{"formula": "O vacancy with 2 added F atoms near the amorphous La2O3/amorphous SiO2 interface", "case": "1.8 Å into the amorphous La2O3 from interface 1", "xc": "r²SCAN", "remark": "one site in one model; a lower electronic state wasn't relaxed; includes a wider rearrangement of the stack; not checked against measurements", "Eb (positive = bound) vs. 2 isolated interstitial F atoms 5.2 Å into a-La2O3, EF at the CBM of a-La2O3 [eV]": -0.07}